First-principles data

formula; symmetry; case; theory; result
rhombohedral cadmium(II) sulfide; R3m; mobile holes (h⁺); r2SCAN + spin-orbit coupling; "Seebeck coefficient S at T = 600 K and doping concentration 1e+18 cm⁻³ 685 μV K⁻¹; Seebeck coefficient S at T = 600 K and doping concentration 1e+19 cm⁻³ 488 μV K⁻¹; Seebeck coefficient S at T = 600 K and doping concentration 1e+20 cm⁻³ 293 μV K⁻¹; Seebeck coefficient S at T = 600 K and doping concentration 1e+21 cm⁻³ 118 μV K⁻¹"
rhombohedral In1 Sb1 Te3; R3m; -; r2SCAN+rVV10; "average on-site IFC (In) 76 N/m; average on-site IFC (Sb) 72 N/m; average on-site IFC (Te) 72 N/m"
monoclinic Mo3 O8 Sc1 Zn1; Cc; -; r2SCAN+U; "max. phonon frequency 741 cm⁻¹; highest Γ-point LO phonon wavenumber 740 cm⁻¹; ⟨ωph⟩ 361 cm⁻¹; equivalent Debye temperature for the first phonon frequency moment 693 K; largest phonon DOS gap 0 cm⁻¹; ZPE 67.2 meV/atom"
monoclinic Ca1 K2 Se4 Th1; P2/m; T/K = 600; r2SCAN+rVV10; "frequency ω at which the normalized cumulative κL reaches 50% 51 cm⁻¹; frequency ω at which the normalized cumulative κL reaches 90% 111 cm⁻¹"